Computed values

HSE06 predicts that spinel-type beryllium phosphorus nitride has a ΔE<sub>f</sub> of -0.55 eV per atom.